{"compound": "Cu₂CoLa₈", "space_group": "C2/m, No. 12", "method": "r2SCAN", "nearest-neighbour bond length d(La–Cu) [Å]": 2.90, "nearest-neighbour bond length d(La–Co) [Å]": 3.07}
{"compound": "AlCuLa₃", "space_group": "C2/m, No. 12", "method": "r2SCAN", "shortest Cu–Cu bond length [Å]": 2.48, "shortest Al–Al bond length [Å]": 2.67, "nearest-neighbour bond length d(La–Cu) [Å]": 2.86, "nearest-neighbour bond length d(La–Al) [Å]": 3.21}
{"compound": "Zn₈Ag₆Sc", "space_group": "R3̄, No. 148", "method": "r2SCAN", "shortest Zn–Zn bond length [Å]": 2.60, "nearest-neighbour bond length d(Ag–Zn) [Å]": 2.63, "nearest-neighbour bond length d(Sc–Ag) [Å]": 2.92}
{"compound": "SnScFe₂O₆", "space_group": "P1, No. 1", "method": "r2SCAN+U", "nearest-neighbour bond length d(Fe–O) [Å]": 1.97, "nearest-neighbour bond length d(Sn–O) [Å]": 2.02, "nearest-neighbour bond length d(Sc–O) [Å]": 2.07}